First-principles data

Q: What does one-shot HSE06 on r2SCAN+rVV10 orbitals and geometries give for a free-standing (001) film of 6 cation layers cut from polar orthorhombic (Pca21) HfO2 (polar axis c, 1×2 cell, with 2 × (OH⁻ added on the positive face and H⁺ added on the negative face), doped with 1 Y for Hf and 1 interstitial H per 52 Å² cell, dopants in the middle layers) (remark: not checked against measurements; includes a lasting rearrangement of the host)?
A: The solution energy (taking up bixbyite Y2O3 and H2O and giving off monoclinic HfO2) is 0.050 eV per Y.